Compound; Case; Theory; Remark; Quadrupole coupling C_Q of ¹⁷O [MHz]; Field-gradient asymmetry η
amorphous indium gallium zinc oxide with an atomic ratio of In:Ga:Zn = 1:1:2; "O atom (neighbours Ga at 1.89 Å (which has 3 O), Zn at 1.98 Å (4 O), Zn at 2.07 Å (4 O), In at 2.27 Å (6 O); 2.43 Å from the defect) at an O vacancy (charge 0; the missing O was bonded to 2 Ga and 1 Zn; nearest metals Ga at 1.4 Å, Ga at 1.4 Å, Zn at 2.1 Å, In at 3.1 Å and Zn at 3.2 Å)"; r2SCAN meta-GGA; "such values missed their lab check; a learned potential made the glass"; -2.53; 0.85
a-GaZnO (Ga:Zn = 1:5); "O atom (bonded to 4 Zn; 3.15 Å from the defect) at an O vacancy (charge +2; the missing O was bonded to 1 Ga and 2 Zn; nearest metals Zn at 2.0 Å, Ga at 2.0 Å, Zn at 2.5 Å, Zn at 3.2 Å and Ga at 3.2 Å)"; r2SCAN meta-GGA; "such values missed their lab check; a learned potential made the glass; the sign means little, as η is near 1"; 1.22; 0.90